DFT results

At the mBEEF level, AgAl8Cu2Ni3 (#6) (remark: doubtful: it includes the strain energy of another functional's geometry) shows a ΔH_mix relative to Ag2CuAl4 (R3m) and Ni2CuAl4 (R3m) of 17.98 meV atom⁻¹.
According to mBEEF, AgAl4CuNi (#6) (remark: doubtful: it includes the strain energy of another functional's geometry) has a ΔH_mix relative to Ag2CuAl4 (R3m) and Ni2CuAl4 (R3m) of 32.50 meV atom⁻¹.